Calculated properties

| crystal | symmetry | experiment | method | remark | net magnetic moment μ [μ_B/atom] |
|---|---|---|---|---|---|
| Mg2Sn3O8 | P4332 | - | HSE06 | - | 0.00 |
| Mg2CuZn3 | P4332 | - | r²SCAN | - | 0.00 |
| RbBiS2 | R-3m | - | HSE06+D3 | - | 0.00 |
| MgP2 | P41212 | - | r²SCAN | - | 0.00 |
| TiFeCo2 | P4/mmm | - | r²SCAN | - | 1.43 |
| Li2Pd2In | P-3m1 | - | r2SCAN+rVV10 | - | 0.00 |
| SrGaSbO | P63mc | - | r2SCAN+rVV10 | - | 0.00 |
| Ba3AuO4 | Pmma | - | r2SCAN+rVV10 | - | 0.00 |
| Sc2NCl2 | R-3m | - | r2SCAN+rVV10 | - | 0.00 |
| Ti10O19 | P-1 | - | r²SCAN | the magnetic order is undecided | 0.03 |
| CsSc3Te5 | C2/m | - | r²SCAN | - | 0.00 |
| Fe2O3 | Imma | Fe2O3 (γ (cubic, spinel type), Fd-3m): saturation moment per atom = 0.478 μB (at saturation) | r2SCAN+U | - | 0.50 |
| Li2Nd2Ge3 | Cmcm | - | r²SCAN | 4f moments left out | 0.00 |
| Cs3P7 | P41 | - | r²SCAN | - | 0.00 |
| RbAlTaO3F3 | I212121 | - | r²SCAN | - | 0.00 |
| CaMgSnTe3 | P3m1 | - | r2SCAN+rVV10 | - | 0.00 |